Calculated properties

crystal; symmetry; case; functional; total magnetic moment per atom [Bohr magnetons per atom]
Mn2Cu3; I4/mmm, #139; uniaxial strain ∥ [100]: -0.5%; PBEsol; 1.47